DFT results

r2SCAN+rVV10 predicts that CaCo2Sn7 (I4/mmm, no. 139) has a V/N of 21.7 Å3/atom.

r²SCAN gives Cu5NiSn2 (R3m) a V/N of 13.7 Å3/atom.

GGA-PBEsol gives cubic ScPb2TaO6 (Fm-3m) a V/N of 13.3 Å3/atom.

GGA-PBEsol predicts that NaRhF6 (R-3, no. 148) has a V/N of 15.3 Å3/atom.